Computed values

Calculations on dicobalt hexacarbonyl tert-butylacetylene adsorbed on chlorinated monoclinic HfO2(-111), with 2.3 terminal Cl and 6.9 bridging Cl per nm² (coverage 0.76 per nm², intact) with r2SCAN+rVV10 yield a shortest nonbonded distance from adsorbate H to surface Cl of 2.71 Å.